Calculated properties

Crystal & Space group & Case & Method & Surface energy σ [J/m²] \\
\hline
Ni5Al6 & Immm & (123) surface, no spin & r²SCAN & 1.73 \\